Computed values

Ti2SeS3 in R-3m by r2SCAN+rVV10 → exfoliation energy per unit area 18.4 meV Å⁻², E_exf 63 meV atom⁻¹, exfoliation energy E_exf referenced to a more stable stacking sequence 21.2 meV Å⁻², monolayer work function 5.80 eV, monolayer thickness t (top to bottom atomic plane) 3.18 Å
polar orthorhombic hafnia, interstitial In (Inᵢ) diffusion, q = +1 by r2SCAN → migration barrier Em in the [0 0 1] direction 1.31 eV, diffusion barrier in the (0 1 0) plane (upper limit) 1.57 eV, upper bound to the energy barrier for migration in three dimensions 2.03 eV
Ti₂Ru₃As₂ in R3m, (011̄2) surface plane, outermost layer Ru, subsurface 2 Ti by r2SCAN → work function 4.10 eV
copper zinc tin sulfide in I4̄, (110) surface plane, outermost layer CuSnS₂, subsurface S, from the bulk band edges by r2SCAN → electron affinity χ 4.90 eV